DFT results

[LAK on r²SCAN geometries] 4H polytype of SiC (P6₃mc) with antimony substituted for 6.25% of its carbon atoms (3.0×10²¹ dopants per cm³), periodic neutral impurity centers of 3m symmetry, hexagonal site with a first shell of 4 Si, pristine r2SCAN lattice vectors, non-SOC calculation (remark: not checked against measurements; another form is close in energy, and other methods may prefer it; the valence band edge is ill-defined): calculated mean energy of the second-lowest majority-spin Sb p level in the gap (above the valence band edge) = 1.15 eV, calculated bottom of the second-lowest majority-spin Sb p level in the gap (above the valence band edge) = 0.640 eV, calculated top of the second-lowest majority-spin Sb p level in the gap (above the valence band edge) = 1.87 eV, filling of the second-lowest majority-spin Sb p level in the gap = 100 %, share on Sb of the second-lowest majority-spin Sb p level in the gap = 43 %